First-principles data

We ran r2SCAN+rVV10 shifted to the HSE06 gap on monoclinic Cs₂LaPuS₄ [P2/m] and found that its calculated onset energy in excess of the band gap Eg is 0.34 eV, its direct absorption edge (α = 10 μm⁻¹) is 4.02 eV, its linear absorption coefficient (direct transitions, 589 nm) is 0.00 per μm and its ideal PCE at 0.5 μm absorber thickness (direct transitions only) is 12.8 %.
When tetragonal BaCa₂Au₂ [I4/mmm] is calculated with r²SCAN, the CIELAB lightness L* is 89, the redness (a*) is -6, the CIELAB b* (+ yellow, − blue) is 8 and the C* is 9.